## Ga2AlSbAs2 [P3m1], (11-20) surface, 8.3 Å film
HSEsol results
electron affinity (EA): 3.96 eV

## Ta3Ni2Si [Fd-3m]
GGA-PBEsol results
lattice parameter a: 11.07 angstrom